DFT results

Calculations on GaKGeTe4 (I-4, tetragonal) with r2SCAN meta-GGA yield a ΔHf of -0.5 eV atom⁻¹.